vacant O site in amorphous In–Si oxide (In:Si = 5:1), Fermi level at the conduction band minimum, against ½O2 by HSE06 (relaxed in HSE06) (remark: a learned potential made the glass; not checked against measurements) → σ(E<sub>f</sub>) over sites, q = +2 0.80 eV